LuClAt2 in R3m / r2SCAN+rVV10 / volume per atom 35.1 A^3/atom
AgCa2LiCl6 in R3, at 1 GPa / r²SCAN / volume per atom 23.8 A^3/atom
La3YSc2O9 in P3m1, on the lattice of La3YLu2O9 / HSE / mean NN distance 2.264 angstrom / mean bond length between the Sc site and its 4 nearest neighbours 2.154 angstrom
BaKAs in F-43m / DFT-LDA / B_0 27 GPa
Mo8V in I4/mmm, +1.6% isotropic strain within the (001) plane / HSE / N(E) within ~0.2 eV of E_F 0.426 states/eV per atom
Al2Ta5C3 in R-3m / MS-PBEl (remark: doubtful: it includes the strain energy of another functional's geometry) / heat of formation -0.55 eV/atom
PbTl2Br4 in C2/m, -3.6% axial strain in the [100] direction / HSE (remark: doubtful: the cell may not be fully relaxed) / calculated electronic band gap 2.90 eV
Al3Cu8CoTi4 in P4/mmm, +1.6% isotropic strain within the (001) plane / HSE (remark: doubtful: the cells may be in different spin or electronic states, so their differences needn't come from the stated change) / magnetic moment per atom 0.37 μB per atom